RuZnSn₄ (I4/mcm, #140), neutral antisite tin on the zinc sublattice, vs. pure elements, 24 atoms/cell; PET-MAD-S 1.6 (machine-learned potential); formation energy 1.3 eV
RbMgBiCl6 (P312), neutral Ar interstitial, 27-atom cell, from the pure elements; HSE (remark: doubtful: it includes the strain energy of another functional's geometry); formation energy 0.6 eV
Pt₃SeS₃Te₂ (P3m1, #156), neutral sulfur interstitial, vs. pure elements, 36 atoms/cell; r²SCAN (remark: doubtful: it includes the strain energy of another functional's geometry); formation energy 1.6 eV
HfPtSi₂ (Pmn2₁, #31), neutral antisite hafnium on the platinum sublattice, vs. pure elements, 32 atoms/cell; r²SCAN (remark: doubtful: a reported test of magnetic order or of stability may not show what is said of it); formation energy 1.0 eV
CsLiTlBi (R3m, #160), neutral thallium-site vacancy, vs. pure elements, 32 atoms/cell; r2SCAN+SOC (remark: doubtful: it includes the strain energy of another functional's geometry); formation energy 0.5 eV
ilmenite-type CoMnO₃, neutral interstitial lithium atom, vs. pure elements, 40 atoms/cell; r2SCAN+rVV10 (remark: doubtful: it includes the strain energy of another functional's geometry); formation energy -1.4 eV
Sc₂HfIn₃ (P4/mmm, #123), neutral scandium-site vacancy, vs. pure elements, 24 atoms/cell; r2SCAN+SOC (remark: doubtful: it includes the strain energy of another functional's geometry); formation energy 1.2 eV
RuPtAl₄ (R3̄m, #166), neutral antisite ruthenium on the aluminum sublattice (4-fold site), vs. pure elements, 24 atoms/cell; r²SCAN; formation energy 2.1 eV
Zr3MoRh2 (P4/mmm), neutral Mo-on-Zr antisite (8-fold site), 24-atom cell, from the pure elements; SCAN (remark: doubtful: it includes the strain energy of another functional's geometry); formation energy 3.2 eV
SiGe (C2, #5), neutral silicon-site vacancy (site 1 of 3), 30-atom cell, Ge-rich growth conditions; AM05 (remark: doubtful: it includes the strain energy of another functional's geometry); formation energy 3.0 eV
InAlPSb (P3m1, #156), neutral antisite phosphorus on the antimony sublattice, vs. pure elements, 36 atoms/cell; GGA-PBEsol; formation energy -0.8 eV
HgZn₃Te₄ (Pm, #6), neutral tellurium-site vacancy (site 4 of 4), vs. pure elements, 32 atoms/cell; DFT-LDA (remark: doubtful: it includes the strain energy of another functional's geometry); formation energy 2.0 eV
Sr₂Pt₄CuAl₃ (P4̄m2, #115), neutral aluminum-site vacancy (4-fold site), vs. pure elements, 30 atoms/cell; MACE-MPA-0 (machine-learned potential); formation energy 1.8 eV
Cs₂TeCl₄I₂ (I4/m, #87), neutral antisite tellurium on the iodine sublattice, vs. pure elements, 36 atoms/cell; DFT-LDA (remark: doubtful: it includes the strain energy of another functional's geometry); formation energy 2.4 eV
Mg₂Sc₆C (Fm3̄m, #225), neutral magnesium-site vacancy, vs. pure elements, 36 atoms/cell; HSE (remark: doubtful: it includes the strain energy of another functional's geometry); formation energy 2.6 eV
K3Au3As2 (R-3m), neutral K vacancy (14-fold site), 32-atom cell, from the pure elements; HSE (remark: doubtful: it includes the strain energy of another functional's geometry); formation energy 2.1 eV
In₂Al₆P₅As₃ (P3m1, #156), neutral phosphorus-site vacancy (site 1 of 5), vs. pure elements, 48 atoms/cell; PET-OMat-S (machine-learned potential); formation energy 3.8 eV
HfZr₃V₂N₆ (P1̄, #2), neutral nitrogen interstitial, vs. pure elements, 24 atoms/cell; r2SCAN+rVV10 (remark: doubtful: it includes the strain energy of another functional's geometry); formation energy 3.4 eV
TaPt₂S₂Se₄ (Cm, #8), neutral sulfur-site vacancy (next to 2 Pt and 1 Ta), vs. pure elements, 27 atoms/cell; rVV10; formation energy 2.0 eV
BaAg₃In₄ (P4/mmm, #123), neutral silver-site vacancy (5-fold site), vs. pure elements, 32 atoms/cell; r²SCAN; formation energy 0.6 eV
AgCu₆In (P6̄m2, #187), neutral interstitial oxygen atom, vs. pure elements, 24 atoms/cell; r²SCAN; formation energy -0.4 eV
Pb₆SSe₄Te (P1, #1), neutral lead interstitial, vs. pure elements, 36 atoms/cell; r²SCAN; formation energy 2.1 eV
BeGePAs (Cc, #9), neutral antisite germanium on the arsenic sublattice, vs. pure elements, 40 atoms/cell; PET-OMAD-S (machine-learned potential); formation energy 1.0 eV
Ga₆N₅P (R3, #146), neutral antisite phosphorus on the gallium sublattice (site 4 of 4), vs. pure elements, 24 atoms/cell; r²SCAN; formation energy 3.9 eV